Computed values

[r²SCAN+rVV10] a single Si adatom on bare TiC(100): distance to the closest C atom at the transition state for the easiest surface hop = 1.89 angstrom, height above the topmost atom of the clean surface at the saddle point of the lowest-barrier hop = 1.74 angstrom, Bader charge at the transition state for the most favourable hop = 0.63 e, absolute value of the Hirshfeld-projected spin moment on the adatom, easiest-hop TS = 0.18 μ_B